Calculated properties

At the SevenNet-0+D3(BJ) (machine-learned potential) level, a neutral vacant Sn site (Va_Sn) (site 3 of 3) in Mg1 O6 Sn3 Zn2 (#8) (24-site supercell, all Δμ = 0 relative to the elemental phases) shows a defect formation energy of 2.9 eV.
At the PBEsol level, a neutral Pt-on-Mg antisite (site 2 of 3) in Mg5Pt6Al (Immm) (24-atom cell, from the pure elements) shows a defect formation energy of 1.3 eV.
At the r2SCAN-L level, a neutral Pd interstitial in PdAgF4 (P21/c) (24-atom cell, from the pure elements) (remark: doubtful: it includes the strain energy of another functional's geometry) shows a defect formation energy of 1.3 eV.
According to PET-OMat-S (machine-learned potential), neutral Hg on the Cd site (Hg_Cd) (site 7 of 7) in ordered Cd0.875Hg0.125S (#156) (48-site supercell, all Δμ = 0 relative to the elemental phases) has a defect formation energy of 1.1 eV.
At the HSE06 level, a neutral vacant Sn site (Va_Sn) in Ag2 La1 Sn2 (#139) (25-site supercell, all Δμ = 0 relative to the elemental phases) (remark: doubtful: it includes the strain energy of another functional's geometry) shows a defect formation energy of 1.3 eV.
According to r2SCAN+D3(BJ)-ATM, a neutral Zr-on-Ag antisite in Zr2AgAl (P4/mmm) (32-atom cell, from the pure elements) has a defect formation energy of 0.9 eV.
According to PET-OMat-S (machine-learned potential), a neutral vacant Sc site (Va_Sc) (site 3 of 6) in Ga1 N8 Sc6 Y1 (#25) (32-site supercell, all Δμ = 0 relative to the elemental phases) has a defect formation energy of 8.5 eV.
According to r2SCAN+D3(BJ), neutral Se on the Mo site (Se_Mo) (next to 6 S) in Mo3 S5 Se3 Sn1 (#156) (36-site supercell, all Δμ = 0 relative to the elemental phases) has a defect formation energy of 5.1 eV.
At the HSE06 level, a neutral vacant As site (Va_As) in Al1 As2 B2 P1 (#44) (30-site supercell, all Δμ = 0 relative to the elemental phases) (remark: doubtful: it includes the strain energy of another functional's geometry) shows a defect formation energy of 5.0 eV.
At the PET-OMat-S (machine-learned potential) level, a neutral vacant Al site (Va_Al) (8-fold site) in Al3 Ni1 Rh2 (#123) (24-site supercell, all Δμ = 0 relative to the elemental phases) shows a defect formation energy of 2.3 eV.
According to r2SCAN+SOC, a neutral vacant Be site (Va_Be) in Be1 Cd1 Hg1 Te3 (#8) (36-site supercell, all Δμ = 0 relative to the elemental phases) (remark: doubtful: it includes the strain energy of another functional's geometry) has a defect formation energy of 1.6 eV.
According to SOGGA11, a neutral Pt vacancy in Ca2Pt3Zn (R-3m) (24-atom cell, from the pure elements) (remark: doubtful: it includes the strain energy of another functional's geometry) has a defect formation energy of 2.3 eV.
At the SevenNet-l3i5 (machine-learned potential) level, a neutral vacant Ga site (Va_Ga) in ordered CuGa0.5Al0.5O2 (#51) (32-site supercell, all Δμ = 0 relative to the elemental phases) shows a defect formation energy of 6.3 eV.
At the r2SCAN+SOC level, a neutral S vacancy (2-fold site) in Tl2Sn2S3 (C2/c) (28-atom cell, from the pure elements) (remark: doubtful: it includes the strain energy of another functional's geometry) shows a defect formation energy of 2.2 eV.
At the PBEsol level, neutral Si on the Zn site (Si_Zn) (next to 8 Sc and 6 Zn) in Sc4 Si1 Zn3 (#166) (32-site supercell, all Δμ = 0 relative to the elemental phases) shows a defect formation energy of -0.7 eV.
At the BEEF-vdW level, neutral N at an interstitial site (N_i) in C5 Hf1 Ta5 (#12) (33-site supercell, all Δμ = 0 relative to the elemental phases) (remark: doubtful: it includes the strain energy of another functional's geometry) shows a defect formation energy of -1.2 eV.
At the r²SCAN level, a neutral vacant I site (Va_I) in Br4 I2 Rb2 Te1 (#87) (36-site supercell, all Δμ = 0 relative to the elemental phases) shows a defect formation energy of 1.3 eV.
At the HSE06 level, a neutral vacant Rh site (Va_Rh) in Ag1 Au1 Rh1 Y1 (#47) (32-site supercell, all Δμ = 0 relative to the elemental phases) (remark: doubtful: it includes the strain energy of another functional's geometry) shows a defect formation energy of 2.0 eV.
According to HSE06, a neutral As vacancy in Yb4As3 (I-43d) (28-atom cell, As-rich) (remark: doubtful: it includes the strain energy of another functional's geometry) has a defect formation energy of 0.3 eV.
At the BEEF-vdW level, a neutral N interstitial in Ti2Al5 (P-1) (28-atom cell, Al-rich) (remark: doubtful: it includes the strain energy of another functional's geometry) shows a defect formation energy of -1.4 eV.
At the MS0 level, neutral Te on the Sb site (Te_Sb) in Bi2 Sb2 Te3 (#166) (28-site supercell, all Δμ = 0 relative to the elemental phases) (remark: doubtful: it includes the strain energy of another functional's geometry) shows a defect formation energy of 0.8 eV.
At the r²SCAN level, a neutral Zn-on-Te antisite (site 3 of 6) in HgZn5Te6 (P3m1) (36-atom cell, from the pure elements) shows a defect formation energy of 3.8 eV.
At the r²SCAN level, a neutral Cu-on-Al antisite (site 2 of 4) in Rh2CuAgAl8 (P-1) (24-atom cell, from the pure elements) shows a defect formation energy of -0.3 eV.
According to r2SCAN+D4, a neutral Ga-on-Te antisite (site 1 of 4) in InGa3Te2Se2 (P3m1) (48-atom cell, from the pure elements) has a defect formation energy of 2.4 eV.
At the PBEsol level, a neutral vacant Nb site (Va_Nb) in Hf5 N6 Nb1 (#187) (48-site supercell, all Δμ = 0 relative to the elemental phases) shows a defect formation energy of 3.2 eV.
At the SCAN level, a neutral Li-on-Cd antisite in Li4CdP2 (R-3m) (28-atom cell, from the pure elements) (remark: doubtful: it includes the strain energy of another functional's geometry) shows a defect formation energy of 0.3 eV.
At the PBEsol level, neutral Al on the As site (Al_As) (site 6 of 7) in ordered Ga0.375Al0.625As0.875Sb0.125 (#8) (32-site supercell, all Δμ = 0 relative to the elemental phases) shows a defect formation energy of 3.5 eV.
According to PBEsol+D3, neutral Cu at an interstitial site (Cu_i) in Br6 Ge1 Sb1 Tl1 (#149) (27-site supercell, all Δμ = 0 relative to the elemental phases) (remark: doubtful: it includes the strain energy of another functional's geometry) has a defect formation energy of 2.2 eV.
According to PBEsol, neutral Pt on the Ni site (Pt_Ni) in Ba1 Ni2 Pt3 (#191) (36-site supercell, all Δμ = 0 relative to the elemental phases) has a defect formation energy of 0.0 eV.
According to PBEsol, neutral Zn on the Zr site (Zn_Zr) (next to 3 Sc, 12 Zn and 1 Zr) in Sc1 Zn8 Zr3 (#156) (36-site supercell, all Δμ = 0 relative to the elemental phases) has a defect formation energy of 0.2 eV.
According to r2SCAN+D3(BJ)-ATM, a neutral vacant P site (Va_P) (site 3 of 4) in ordered Ta0.5Nb0.5P (#5) (36-site supercell, all Δμ = 0 relative to the elemental phases) (remark: doubtful) has a defect formation energy of 4.5 eV.
According to SevenNet-l3i5 (machine-learned potential), a neutral O interstitial (O_i) in Mg2 O7 Sr1 Ti2 (#44) (24-site supercell, all Δμ = 0 relative to the elemental phases) has a defect formation energy of 1.3 eV.